Calculated properties

At the HSE06 hybrid DFT level, Ti incorporated on the Al sublattice in AlN (charge 0, spin 1/2, about Cs symmetry, nucleus: N with 3 Al at 1.87 to 1.90 Å and 1 Ti at 1.96 Å, 1.96 Å from the atom with the most spin) shows a ¹⁴N A-tensor eigenvalue of smallest magnitude of -2.20 MHz, a ¹⁴N principal hyperfine coupling constant (middle by magnitude) of -2.87 MHz, a principal ¹⁴N hyperfine coupling constant of largest magnitude of -3.59 MHz and a core-polarization correction to the ¹⁴N Fermi-contact hyperfine coupling of 0.61 MHz.